pristine (001) facet of m-ZrO2, surface Zr atom (bonded to 6 O; 0.9 Å below the adsorbate-free surface's top heavy atom) beside reacted EtOH (split into C2H5O (on Zr) and H (on O)), coverage = 0.93/nm2 / r2SCAN+rVV10 (remark: the surface is metastable, as it has a lower form; other products may be lower) / smallest bond length d(Zr–O): 2.05 Å / longest Zr–O bond length: 2.24 Å